amorphous sp²-bonded BN, one Kr atom, at one cell's lowest site, centred 2.87 Å from the nearest atom of the undisturbed glass, closest contact Kr to N 3.05 Å, at rest by r2SCAN+rVV10 (remark: the glass is a bond-switching model) => Bader topological charge of Kr 0.00 e, maximum displacement d<sub>max</sub> of any glass atom 0.18 angstrom, host strain energy 0.08 eV
HfSiO<sub>4</sub> in the amorphous state, one Kr atom, at one cell's lowest site, centred 2.97 Å from the nearest atom of the undisturbed glass, closest contact Kr to O 3.08 Å, at rest by r2SCAN+rVV10 (remark: a learned potential made the glass) => Bader topological charge of Kr 0.01 e, maximum displacement d<sub>max</sub> of any glass atom 0.12 angstrom, host strain energy 0.04 eV
hydrogenated amorphous silicon carbide (SiC:H) with 42% H (modelled as Si40C44H60), one Kr atom, at one cell's bottleneck, in a ring of 9 Si and 9 C atoms, centred 1.42 Å from the nearest atom of the undisturbed glass, closest contact Kr to H 2.16 Å, at the transition state by r2SCAN+rVV10 (remark: the glass is a bond-switching model) => Bader topological charge of Kr 0.00 e, maximum displacement d<sub>max</sub> of any glass atom 1.51 angstrom, host strain energy 1.73 eV